Calculated properties

rev-vdW-DF2 predicts that COOH adsorbed on η2-CuAl(001) terminated by Al and Cu (axes b < c < a) (remark: this method missed its lab check) has a ΔEf (vs. H₂O(g), CH₄(g), H₂(g)) of 0.74 eV.
r²SCAN predicts that interstitial fluorine in amorphous In₂O₃ (at a site where it rests at charge -1 as a fluoride ion, with F bonded to In at 2.20 Å, In at 2.27 Å, In at 2.45 Å, In at 2.48 Å, Fermi level at the conduction band minimum, against ½F2) (remark: a learned potential made the glass; not checked against measurements; one site in one model) has a formation energy in charge state -1 of -2.55 eV.
HISS predicts that Si on Hf's site near the interface of amorphous HfO2 on amorphous InGaZn4O7 (2.5 Å into the amorphous HfO2 from interface 1, at a site bonded to 7 O, Fermi level at the VBM of amorphous InGaZn4O7, against Si and hcp Hf) (remark: one site in one model; includes a wider rearrangement of the stack; not converged with the cell's size; a hybrid's energy for a metal is a doubtful reference; not checked against measurements) has a defect formation energy in charge state +2 of -1.43 eV, a defect formation energy in charge state +1 of 0.96 eV and a defect formation energy in charge state 0 of 2.81 eV.
HSE06 predicts that an O interstitial defect near the HfO₂–GaN(0001) interface (4.4 Å into the amorphous HfO2 from interface 2, the N face, (000-1), of GaN against HfO2, bonded to 3 Hf + 1 O at charge 0, bonded to 4 Hf at charge -2, Fermi level at the VBM of GaN, against O2 molecules) (remark: one site in one model; not converged with the cell's size; not checked against measurements) has a defect formation energy in charge state -1 of 1.87 eV and a defect formation energy in charge state -2 of 2.50 eV.
DD-PBE0 gives vacant O site in amorphous In–Sn oxide (In:Sn = 1:1) (site-averaged, Fermi level at the conduction band minimum (n-type limit), ½O₂ reference) (remark: a learned potential made the glass; not checked against measurements; some of its traps are shallow in r2SCAN, and may ionise in a larger cell) a formation energy in charge state 0 of 3.01 eV.
r²SCAN predicts that extra C atom at an interstitial site near the amorphous HfO₂/amorphous In₃GaZn₂O₈ interface (0.9 Å into the amorphous In3GaZn2O8 from interface 2, bonded to 3 O at charge +4, bonded to 1 In + 2 O at charge +2, Fermi level at the VBM of amorphous In3GaZn2O8, against graphite) (remark: one site in one model; includes a wider rearrangement of the stack; not converged with the cell's size; not checked against measurements) has a defect formation energy in charge state +3 of -1.19 eV.
r²SCAN gives oxygen vacancy (V_O) in amorphous indium gallium magnesium oxide with In:Ga:Mg = 1:1:1 (site-averaged, Fermi level at the conduction band minimum (n-type limit), ½O₂ reference) (remark: a learned potential made the glass; not checked against measurements; at some sites another trap is over 1 eV lower) a formation energy in charge state 0 of 3.89 eV.
rev-vdW-DF2 gives cyclo[CH(SiI₂)CHCHCHCH] adsorbate on the Si-terminated (110) surface of Mo₅Si₃ (remark: this method missed its lab check; some starts fell apart, so it may be short-lived) a formation energy referenced to gas-phase HI, SiH₄, CH₄ and H₂ of 2.04 eV.
r²SCAN gives interstitial O near the interface of amorphous Al2O3 on bixbyite In2O3(001) (2.7 Å into the amorphous Al2O3 from interface 2, bonded to 1 Al + 1 In + 1 O at charge +2, bonded to 2 Al + 2 In at charge -2, Fermi level at the VBM of bixbyite In2O3, against O2 molecules) (remark: one site in one model; not converged with the cell's size; its depth differs with its charge; not checked against measurements) a defect formation energy in charge state +2 of -0.33 eV.
HISS predicts that a-InGaZnO (In:Ga:Zn = 1:3:2) with one O atom replaced by F (O site, originally CN = 3 with r(O–Ga) = 1.87, 1.87, 1.88 Å, EC − EF = 0, w.r.t. ½F₂ and ½O₂) (remark: a learned potential made the glass; not checked against measurements; one site in one model) has a formation energy in charge state +1 of 0.64 eV.
rev-vdW-DF2 gives NH₂/Rh(211) with 1.7 acac nm⁻² preadsorbed (1.78 nm² cell, acac: acetylacetonate) (remark: this method missed its lab check on clean surfaces) a ΔE_form (ref. NH₃(g) and H₂(g)) of -0.92 eV.
optB88-vdW//rev-vdW-DF2 predicts that the CHCCH/Ir(100) adsorption system (remark: the same calculation in rev-vdW-DF2 missed its lab check) has a ΔE_form (ref. CH₄(g) and H₂(g)) of 2.74 eV.
rev-vdW-DF2 gives Al(C₂H₅)₃Cl adsorbed on θ-CuAl₂(101) (Al/Cu-terminated) (remark: this method missed its lab check) a formation energy referenced to solid Al and gas-phase CH₄, HCl and H₂ of 2.03 eV.
HISS gives an As vacancy near the interface of Al2O3 on cation-terminated In0.5Ga0.5As(001) (7.9 Å into the In0.5Ga0.5As from interface 1, the upper cation-terminated (001) face of In0.5Ga0.5As against Al2O3, at a site bonded to 2 Ga + 2 In, Fermi level at the VBM of In0.5Ga0.5As, against grey As) (remark: one site in one model; not checked against measurements) a defect formation energy in charge state +1 of 2.44 eV, a defect formation energy in charge state 0 of 3.41 eV and a defect formation energy in charge state -2 of 5.74 eV.
HISS gives interstitial O in amorphous In-Ga-Zn oxide (In:Ga:Zn = 5:1:6) (at a site where it rests at charge 0 as a peroxide ion, with O bonded to In at 2.17 Å, Zn at 2.21 Å, In at 2.55 Å, and O bonded to In at 2.13 Å, In at 2.38 Å, In at 2.41 Å, Fermi level at the conduction band minimum, against ½O2) (remark: a learned potential made the glass; not checked against measurements, and a related check on crystals missed; one site in one model) a formation energy in charge state -2 of -1.72 eV.
rev-vdW-DF2 predicts that Ru(Me-amd) adsorbed on Al/Ru-terminated RuAl(110) (Me-amd: N,N'-dimethylacetamidinate) (remark: this method missed its lab check) has a formation energy referenced to solid Ru and gas-phase CH₄, NH₃ and H₂ of 4.19 eV.